{"formula": "rhombohedral NiPdSi4", "sg": "R-3m", "xc": "SevenNet-0 (machine-learned potential)", "remark": "doubtful: it relaxed to a cell whose proportions differ from the given one's by over 8%", "mean atomic volume [Å^3/atom]": 14.7}
{"formula": "triclinic SnZrGeSiO8", "sg": "P-1", "xc": "vdW-DF-cx", "calculated band-gap energy [eV]": 2.45}
{"formula": "SnSi3", "sg": "P2/m", "case": "P substituting for Si (next to 2 Si and 2 Sn), 4.17% P", "xc": "r2SCAN", "unit-cell parameter a [angstrom]": 5.679, "lattice parameter b [angstrom]": 4.034, "unit-cell parameter c [angstrom]": 8.096, "doped-site bond distance d_avg, averaged over the 4 nearest neighbours [angstrom]": 2.475, "relative change in volume per atom [%]": -0.506}
{"formula": "ThCr2Si2-type Pd2LaAs2", "xc": "r2SCAN+SOC", "average DOS within approximately ±0.4 eV of the Fermi level [states/eV per atom]": 0.312}
{"formula": "tetragonal indium arsenide", "sg": "I-4m2", "case": "cadmium-for-indium substitution, 12.5% Cd doping, -1.5% biaxial strain in the (001) plane", "xc": "PBEsol", "unit-cell parameter a [angstrom]": 4.243, "unit-cell parameter c [angstrom]": 6.160, "doped-site bond distance d_avg, averaged over the 4 nearest neighbours [angstrom]": 2.594, "relative change in volume per atom [%]": -0.425}
{"formula": "rhombohedral ZnCoO2", "sg": "R-3m", "xc": "LDA", "remark": "not the ground state", "average DOS within approximately ±0.4 eV of the Fermi level [states/eV per atom]": 0.578, "near-E_F spin polarization [%]": -97.13, "highest spin magnetic moment among all atomic sites [μB]": 2.557}
{"formula": "Hf2ZrC3", "sg": "P-3m1", "case": "(10-10) surface, 11.3 Å film", "xc": "PBEsol", "electron work function [eV]": 3.86}
{"formula": "WMoSSe3", "sg": "P3m1", "case": "neutral Se-on-S antisite, 24-atom cell, from the pure elements", "xc": "PBE+D3(BJ)", "ΔE_f [eV]": 0.54}
{"formula": "CaCu5-type lanthanum pentanickel", "sg": "P6/mmm", "xc": "PBEsol", "ΔE_f [eV/atom]": -0.27, "experiment": "formation enthalpy -159.1 kJ/mol (298 K, HCl solution calorimetry)"}
{"formula": "HfTa2Nb3N6", "sg": "Pm", "case": "Pb substituting for Nb (site 1 of 3), 1 in 6", "xc": "optB88-vdW", "remark": "doubtful: it includes the strain energy of another functional's geometry", "energy of substitution [eV]": 6.09}
{"formula": "triclinic silica", "sg": "P1", "case": "neutral oxygen vacancy defect (site 4 of 8), 24-atom simulation cell, Si-rich chemical potentials", "xc": "PBEsol", "ΔE_f [eV]": 1.36}
{"formula": "monoclinic AlIn4P4As", "sg": "Cm", "case": "neutral native arsenic interstitial, calculated in a cell of 30 atoms", "xc": "PBEsol", "largest displacement of a host atom [angstrom]": 1.105}
{"formula": "GeO2", "case": "(001) film, about 7 Å thick, with Hf for the outermost Ge", "xc": "PBEsol", "ionization energy [eV]": 3.85}
{"formula": "luzonite-type Ga3InAs4", "case": "lead-for-indium substitution, 1 in every 4 substituted", "xc": "PBEsol", "unit-cell parameter a [angstrom]": 5.798, "doped-site bond distance d_avg, averaged over the 4 nearest neighbours [angstrom]": 2.717, "relative change in volume per atom [%]": 1.628}
{"formula": "cubic copper", "sg": "Fm-3m", "xc": "PBEsol", "average DOS within approximately ±0.4 eV of the Fermi level [states/eV per atom]": 0.288}
{"formula": "trigonal ZnCdO2", "sg": "P3m1", "case": "iron-for-zinc substitution (site 2 of 3), 1 in every 9 substituted", "xc": "PBE0", "remark": "doubtful: the moment doesn't fit the electron count, so bands are partly filled on this k-mesh", "calculated largest energy gap near the Fermi level [eV]": 0.654, "calculated electronic gap between occupied and empty levels [eV]": 0.000, "net magnetic moment of the simulation cell (spin only) [μB]": 4.999, "highest spin magnetic moment among all atomic sites [μB]": 4.120}